Calculated properties

crystal; system; functional; remark; result
adsorbate-free Mo(110); band of the symmetric Mo-Si stretch of SiH bonded to three Mo (one mode per cell) at the reacting site after the step SiH3(NiPr2) → SiH3* + NiPr2*, 1.1 nm² surface cell; r²SCAN+rVV10; the product may have lower forms; "average interatomic distance in the bonds that stretch 2.530 Å; Cartesian harmonic force constant k coupling the two atoms along their bond 5.4 eV/Å²"
gaseous SiH2(PH3); name: dihydrido(phosphine)silicon; binary-encounter-Bethe (BEB) theory on G0W0 levels//ωB97X-D3(BJ); this method missed its lab check; peak total electron-impact ionisation cross-section 10.4 Å²
the aqueous cleavage of the Si-O bond of SiF3-OSiH3 (a cluster model of SiO2) by H3PO4; no further explicit waters, etchant at 1 mol/L, associative path; ωB97M-V/C-PCM//B3LYP-D4; "this method missed its lab check; in ωB97M-V/SMD it lies below a neighboring minimum, so is no barrier from that side"; free energy of the hydrogen-transfer transition state TS2 with respect to the isolated reactants at 25 °C 45.7 kJ mol⁻¹
reaction Hf(NH3)CpCl2* → Hf(NH2)CpCl2* + H* on Hf/N-terminated HfN(100); -; RPBE//rev-vdW-DF2; this method puts whole depositions too far uphill; reaction energy at infinite separation of the adsorbed species -1.84 eV